Simulation summary

YPt$_{3}$Ni$_{2}$ [P6/mmm], substitutional Fe impurity at the Ni site, 1 out of 12 | r2SCAN | lattice parameter a: 5.289 Å | length of lattice vector c: 4.034 Å | average bond length at the dopant site (6 nearest neighbors): 2.553 Å | relative change in volume per atom: 0.585 %
ZrCo2BSi [I4mm], Zn substituting for Co, 1 in 10 | r2SCAN | lattice parameter a: 3.607 Å | length of lattice vector c: 9.106 Å | average bond length at the dopant site (4 nearest neighbors): 2.270 Å | relative change in volume per atom: 1.280 %
Mg$_{2}$HfSnO$_{6}$ [R3], substitutional Zr impurity at the Hf site, 1 out of 4 | r2SCAN | lattice parameter a: 5.252 Å | length of lattice vector c: 14.15 Å | average bond length at the dopant site (6 nearest neighbors): 2.109 Å | relative change in volume per atom: 0.180 %
LaTiGe$_{3}$ [P6$_{3}$/mmc], substitutional Y impurity at the La site, 1 out of 6 | PBEsol | lattice parameter a: 6.242 Å | length of lattice vector c: 5.815 Å | average bond length at the dopant site (12 nearest neighbors): 3.164 Å | relative change in volume per atom: -0.848 %